Calculations on Li2Ag2SiTe4 (I-42m) with r2SCAN yield an energy of formation of -0.4 eV/atom.
With r2SCAN+rVV10, we obtain for CsHg4BrCl4 (C2/m, no. 12) an energy of formation of -1.0 eV/atom.
With r2SCAN, we obtain for IrOF3 (Cc) an energy of formation of -1.4 eV/atom.
Calculations on Zr2CoRhBi2 (I-42d, no. 122) with PBE yield an energy of formation of -0.6 eV/atom.
With r2SCAN+rVV10, we obtain for MnPdAs (F-43m, no. 216) an energy of formation of -0.4 eV/atom.
Calculations on Rb2NaGdF6 (I4/m, no. 87) with r2SCAN+rVV10 yield an energy of formation of -3.6 eV/atom.
Calculations on GdPtAl (Pnma) with r2SCAN yield an energy of formation of -1.2 eV/atom.
With PBE, we obtain for PtSbSe (P213, no. 198) an energy of formation of -0.4 eV/atom.
With HSEsol, we obtain for Cu2MgSiTe4 (I-4) an energy of formation of -0.4 eV/atom.
With r2SCAN, we obtain for FeCoIr2 (P4/mmm) an energy of formation of 0.0 eV/atom.
With PBE, we obtain for B2 LuIr (Pm-3m, no. 221) an energy of formation of -0.9 eV/atom. Experiment gives it a formation enthalpy of -171 kJ/mol, or -0.886 eV/atom (298 K, high temperature calorimetry).
With r2SCAN, we obtain for OsSbP (Pmn21, no. 31) an energy of formation of -0.3 eV/atom.
Calculations on lithium aluminium oxide (P63mc, no. 186) with PBE yield an energy of formation of -2.7 eV/atom. When LiAlO2 (phase not stated) is measured, the formation enthalpy is -1189.6 kJ/mol, or -3.0823 eV/atom (298 K).
Calculations on wolframite-type scandium orthotantalate with PBE yield an energy of formation of -3.2 eV/atom.
Calculations on Ti5Se4 (I4/m, no. 87) with PBE yield an energy of formation of -1.1 eV/atom.
With r2SCAN, we obtain for Y2B3C2 (Cmmm, no. 65) an energy of formation of -0.6 eV/atom.
Calculations on ZnReCl6 (Fm-3m, no. 225) with r2SCAN yield an energy of formation of -0.8 eV/atom.
With r2SCAN+rVV10, we obtain for CsCu5S3 (Pmma) an energy of formation of -0.5 eV/atom.
Calculations on Pt2C2O2Cl3 (P1, no. 1) (non-spin-polarized) with r2SCAN+D4 yield an energy of formation of -0.6 eV/atom.
Calculations on Ta2CN (P63/mmc, no. 194) with r2SCAN yield an energy of formation of -0.9 eV/atom.
With r2SCAN, we obtain for Sm3MnFe2O9 (P1) an energy of formation of -2.8 eV/atom.
With r2SCAN, we obtain for K2EuSnI6 (C2, no. 5) an energy of formation of -1.4 eV/atom.
With r2SCAN+rVV10, we obtain for Cs4Nb2O7 (P-3m1, no. 164) an energy of formation of -2.5 eV/atom.
With r2SCAN, we obtain for CdAs4 (P21/c, no. 14) an energy of formation of -0.1 eV/atom.